DFT results

Q: What does rev-vdW-DF2 give for (CH₃)₂NNH₂* on tmm-precovered Ru(0001) (2.9 tmm/nm²) (1.02 nm² cell, tmm: trimethylenemethane)?
A: The smallest bond length between N of the adsorbate and Ru of the surface is 2.20 Å, the r_max(C–N), adsorbate-internal bonds is 1.47 Å and the N–N bond length in the adsorbate is 1.46 Å.